Compound	Symmetry	Method	Remark	Hg3S2Se–Cd3S2Se mixing energy (C2 endmembers as reference) [meV/atom]
Cd5HgS4Se2	C2	HISS+SOC	doubtful: it includes the strain energy of another functional's geometry	6.866